First-principles data

Crystal; Space group; System; Theory; Density of states N(E) averaged over approximately E_F ± 0.2 eV [states/eV per atom]
ZrTaCSn; P-3m1; (10-10) surface plane, 11.4 Å slab; HSE06; 0.486